optB86b-vdW on r²SCAN geometries gives Ni-site Mn in Ni₃Si (Pm-3m) (remark: not checked against measurements) a solution energy (against bulk Mn and bulk Ni) of 0.44 eV. RPBE on rescaled r²SCAN geometries predicts that Cl trapped at a vacancy of Ti in TiB2 (P6/mmm) (Cl next to 6 B and 2 Ti, including the vacancy's formation, Cl taken from Cl2 gas, removed Ti referred to the pure element) (remark: not checked against measurements) has a solution energy (without zero-point energy) of 10.23 eV and a solution energy (with zero-point energy from r2SCAN) of 10.27 eV. RPBE on rescaled r²SCAN geometries predicts that one S atom captured by the C monovacancy in TaC (Fm-3m) (S adjacent to 6 Ta and 12 C, including the cost of creating the C vacancy, relative to gas-phase S₂ and pure carbon) (remark: not checked against measurements) has a solution energy (without zero-point energy) of 1.41 eV and a solution energy (with zero-point energy from r2SCAN) of 1.46 eV. r²SCAN on r²SCAN+rVV10 geometries gives one H2O molecule in TiSi₂O₆ (amorphous) (min.-energy site, 1 cell, d(center–nearest atom) = 2.14 Å in pristine glass, min. contact d(O···Ti) = 2.24 Å) (remark: not checked against measurements; a learned potential made the glass; bonds of the glass change) a solution energy (from the free gas, negative if bound) of -0.66 eV.